First-principles data

- host Si-O bond close to the interface of an amorphous HfO2 film on amorphous SiO2, 1.3 Å into the amorphous SiO2 from interface 1, total charge 0, reaction: Si-O + HF → Si-F + H-O: RPBE (remark: one path at one site in one model; an end point may not be fully relaxed; more than one step, with one saddle converged; not checked against measurements) energy of the transition state relative to the neutral site alone and HF in the gas 1.94 eV
- host Al-O bond close to the interface of an amorphous Al2O3 film on amorphous InGaZnO4, 0.3 Å into the amorphous InGaZnO4 from interface 1, total charge 0, reaction: among the atoms of Al-O + HF, a step that breaks In-O, In-O, In-O, In-O, In-O, O-Al and O-H and forms In-F, In-O, In-O, In-O, In-O, O-Al and O-H: DFT-HSE06 (remark: one path at one site in one model; a more direct path may be much lower; may include a change elsewhere in the stack; not checked against measurements) energy of the transition state relative to the neutral site alone and HF in the gas 1.24 eV